According to rVV10, Nb₃TaHf₃C₇ (space group Cm) has an average DOS within approximately ±0.4 eV of the Fermi level of 0.286 states/eV per atom.
At the HSE12s level, gallium on the germanium site in Rh₇Sc₄Ge₆ (space group Im-3m) (1 out of 12) shows an average DOS within approximately ±0.4 eV of the Fermi level of 0.346 states/eV per atom.